MgSn3Te4 (Pm-3m) / r2SCAN+rVV10 / shear modulus μ 31 GPa / Young's modulus (Y) 76 GPa
V₃O₄ (I4₁/amd) / r2SCAN+U / shear modulus μ 62 GPa / Young's modulus (Y) 167 GPa
V₂CrB₆ (P6/mmm) / r2SCAN meta-GGA (remark: the magnetic order is undecided) / largest site-resolved magnetic moment 2.24 Bohr magnetons / magnetization 0.40 T / spin polarization ratio at the Fermi energy (absolute value) 1 % / FM stabilisation energy against the most favourable competing order -2 meV per magnetic atom
La₂Sc₃Ni₅ (P2₁/m) / r2SCAN meta-GGA / ρ 6.35 g/cc / energy relative to competing phases 29 meV atom⁻¹ / crystal binding energy relative to isolated atoms 4.69 eV/atom / electronic DOS g(E_F) 0.66 per eV per atom
lanthanum monofluoride (I4/mmm) / r2SCAN meta-GGA / ρ 6.23 g/cc / energy relative to competing phases 208 meV atom⁻¹ / crystal binding energy relative to isolated atoms 5.20 eV/atom / electronic DOS g(E_F) 0.24 per eV per atom
RbAg(NO3)F (P-6m2) / r2SCAN meta-GGA / atomic volume 16.5 Å³/atom
MnAuNbS₄ (I222) / r2SCAN+rVV10 / largest site-resolved magnetic moment 4.09 Bohr magnetons / magnetization 0.00 T / FM stabilisation energy against the most favourable competing order -10 meV per magnetic atom
RbNaMn2P2 (P4/nmm) / r2SCAN+rVV10 / shear modulus μ 25 GPa / Young's modulus (Y) 59 GPa